First-principles data

| Formula | Symmetry | Theory | Remark | ΔH_f [eV/atom] |
|---|---|---|---|---|
| InSc3O | Pm-3m, No. 221 | PBEsol | - | -1.59 |
| MoTiN2 | P-6, No. 174 | r2SCAN-L | - | -1.15 |
| ScTiCu4GeAl | P4/mmm, No. 123 | PBEsol | - | -0.33 |
| Mo3AsP2 | P-62c, No. 190 | r2SCAN | - | -0.55 |
| TlRb2SbO4 | Imm2, No. 44 | LDA | - | -1.41 |
| K2TeO3 | Cc, No. 9 | MACE-MPA-0 (machine-learned potential) | - | -1.64 |
| AlIn3NP3 | Cm, No. 8 | HSE06 | - | -0.22 |
| LaNaSSe | R3m, No. 160 | HSE06 | - | -2.00 |
| Zn2SbBr | P-4m2 | PBEsol | - | -0.27 |
| KRbSe | P42/mmc, No. 131 | MS-B86bl | - | -1.09 |
| Ti6PdSb | Pm-3 | MACE-MPA-0 (machine-learned potential) | - | -0.38 |
| LaPtGe3 | I4mm | PBEsol | - | -0.81 |
| AlCuPtTa | F-43m, No. 216 | PBEsol | - | -0.41 |
| Ti2Si3C5 | P3m1, No. 156 | r2SCAN | - | -0.26 |
| CuDyP2 | I-4m2, No. 119 | PBEsol | - | -0.88 |
| MgNaAs | F-43m, No. 216 | WC | - | -0.58 |
| Al3InN3As | R3m, No. 160 | PBEsol+D3(BJ) | doubtful: it includes the strain energy of another functional's geometry | -0.60 |
| Sc2AsO | R-3m, No. 166 | MACE-MPA-0 (machine-learned potential) | - | -2.03 |
| AlGa2AsS3 | Cm, No. 8 | r2SCAN | - | -0.83 |
| Mg3CdGe8 | R-3m | AM05 | - | 0.02 |
| Pb4Ge3Sn | Cm | PBEsol | - | 0.24 |
| AgMgI3 | R-3, No. 148 | r2SCAN | - | -0.98 |
| In2Ag3Ge | P6/mmm, No. 191 | PBEsol | - | 0.13 |
| CuLi2 | P4/mmm, No. 123 | HSE06 | doubtful: it includes the strain energy of another functional's geometry | 0.02 |